compound & space group & system & theory & remark & result \\
\hline
MoCuAl2 intermetallic & Cmmm, #65 & neutral molybdenum vacancy, 32-atom cell, chemical potentials of the pure elements & DFT-PBEsol & - & E_form 1.3 eV \\
SnPb2Mg2Se2Te3 & Imm2, #44 & - & DFT-HSE06 & - & calculated energy band gap 1.0 eV \\
barium gold tin arsenide Ba2Au2SnAs & P-6m2, #187 & neutral gold vacancy (next to 3 As), 24-atom simulation cell & WC & - & DOS within ~0.4 eV of EF 0.557 states/eV per atom \\
iridium rhodium germanide IrRhGe4 & I4_1/amd, #141 & - & DFT (LDA) & - & DOS within ~0.4 eV of EF 0.422 states/eV per atom \\
WMo3S2Te6 & Pmm2, #25 & neutral sulfur-on-tellurium antisite defect (site 1 of 3), 24-atom cell, chemical potentials of the pure elements & DFT (LDA) & doubtful: it includes the strain energy of another functional's geometry & E_form -1.0 eV \\
magnesium cadmium telluride MgCdTe2 & Pmn2_1, #31 & neutral magnesium vacancy, 32-atom cell, chemical potentials of the pure elements & DFT-r2SCAN & - & E_form 4.3 eV \\
yttrium nickel phosphide YNi4P2 & P4_2/mnm, #136 & (001) facet, 5.3 Å thin film & PBEsol+DMFT & - & largest screened d-shell local moment in the paramagnetic phase 0.118 μ_B; maximum equal-time d-shell moment 1.012 μ_B; quasiparticle mass enhancement 1.445 \\
KGaPo2 & I4/mcm & (101) surface, 8.2 Å film & r²SCAN+D3(BJ)-ATM+SOC & doubtful: it includes the strain energy of another functional's geometry & surface energy σ 0.3 J/m^2 \\
CdHg2STe2 & Cmc2_1, #36 & (100) facet, 13.3 Å thin film & MS2 & - & electron affinity χ 4.5 eV \\
W2S2SeTe & Cm, #8 & - & HSE06+D3 & - & average layer-to-layer distance 6.620 angstrom \\
hafnium iridium aluminum silicide Hf3IrAl3Si2 & P-62m, #189 & (10-10) facet, 11.3 Å thin film & DFT-HSE06 & doubtful: it includes the strain energy of another functional's geometry & surface energy σ 1.5 J/m^2 \\
barium calcium cobalt nitride BaCaCoN2 & C2/m, #12 & substitutional sulfur on the nitrogen site (5-fold site), 25% S-doped & DFT-r2SCAN & - & DOS within ~0.4 eV of EF 0.329 states/eV per atom; spin polarization P close to the Fermi level -23.08 %; net μ_spin per cell 2.872 μ_B; maximum local spin moment 1.087 μ_B \\
Ca3AsClBr2 & P4/mmm, #123 & - & DFT-PBEsol & - & calculated largest energy gap near the Fermi level 1.514 eV; calculated energy separation between the highest filled and lowest empty states 1.514 eV \\
MgCuP & P63mc & (11-20) surface, 7.9 Å film & HSE12s & doubtful: it includes the strain energy of another functional's geometry & surface energy σ 0.7 J/m^2 \\
Pt2Sn5 intermetallic & R-3m, #166 & (10-11) facet, 3.9 Å thin film & DFT-r2SCAN & - & mean NN distance 2.739 angstrom; slab thickness d between the centres of the outermost atoms 2.582 angstrom; shortest interatomic distance d_min 2.717 angstrom \\
RuPtNi2Al2 & P4mm & (110) surface, 5.9 Å film & DFT (LDA) & doubtful: it includes the strain energy of another functional's geometry & surface energy σ 2.4 J/m^2 \\
titanium molybdenum carbide TiMoC2 & R-3m, #166 & (10-10) facet, 3.5 Å thin film & DFT-r2SCAN & - & DOS within ~0.2 eV of EF 0.552 states/eV per atom \\
In6P3As2Sb & P1 & Te substituting for As, 1 in 6 & BEEF-vdW & doubtful: it includes the strain energy of another functional's geometry & substitution energy E_sub 0.2 eV \\
Y4Al2O & I4/mmm & - & DFT-PBEsol & without LO-TO splitting & highest optical phonon frequency at Γ 457 cm^-1 \\
InGa3N2As2 & Cmm2, #35 & neutral gallium vacancy (site 2 of 2), 32-atom simulation cell & r²SCAN-L & - & DOS within ~0.4 eV of EF 0.188 states/eV per atom \\
barium molybdenum oxide Ba3MoO6 & C2/m, #12 & (010) facet, 6.0 Å thin film & DFT-HSE06 & - & surface energy σ 0.5 J/m^2 \\
radium yttrium osmium oxide Ra2YOsO6 & I4/mmm, #139 & neutral radium vacancy, 40-atom cell, chemical potentials of the pure elements & DFT-r2SCAN & not the ground state; doubtful & E_form 6.4 eV \\
magnesium manganese fluoride MgMn2F6 & R-3, #148 & (10-11) facet, 9.2 Å thin film & SCAN+rVV10 & - & electron affinity χ 3.1 eV \\
In10Sn4Bi intermetallic & I4/m, #87 & - & DFT (LDA) & - & DOS within ~0.4 eV of EF 0.428 states/eV per atom \\
rubidium lithium aluminum fluoride Rb2LiAlF6 & P-3m1, #164 & - & DFT-HSE06 & - & lattice parameter a 5.955 angstrom; c-axis lattice parameter 4.953 angstrom; mass density 3.480 g/cm³; mean NN distance 2.067 angstrom; shortest interatomic distance d_min 1.811 angstrom \\
IrSiTe & P2_1/c, #14 & (001) facet, 11.6 Å thin film & DFT-r2SCAN & - & E_vac − EF 4.7 eV \\
Mg2NiCu intermetallic & Fm-3m, #225 & - & DFT (LDA) & - & atomic volume 14 Å3/atom \\
Ba2GeO2S2 & P21/m & (010) surface, 6.1 Å film & N12 & - & electron affinity χ 1.9 eV \\
CoPdNi5 intermetallic & R3m, #160 & - & DFT-r2SCAN & - & ΔHf 0.1 eV per atom \\
In4Al4P3As5 & Cm, #8 & neutral indium vacancy (site 4 of 4), 32-atom simulation cell & DFT-r2SCAN & - & mean outward relaxation of the nearest neighbours around the defect -0.117 angstrom; largest atomic shift in the host crystal 0.364 angstrom \\
Ir2Pt intermetallic & P-3m1, #164 & (0001) facet, 20.0 Å thin film & DFT-PBEsol & - & calculated energy band gap 0.0 eV \\
Nb2Fe intermetallic & I4/mcm, #140 & substitutional cobalt on the iron site, substituted fraction x = 1/8 & SevenNet-l3i5 (machine-learned potential) & - & substitution energy E_sub -0.4 eV \\